Computed values

crystal & space group & theory & mean distance from Se to its 4 nearest neighbours [Å] & mean distance from S to its 4 nearest neighbours [Å] \\
\hline
Cd2SeS & Cm & PBEsol & 2.624 & 2.541 \\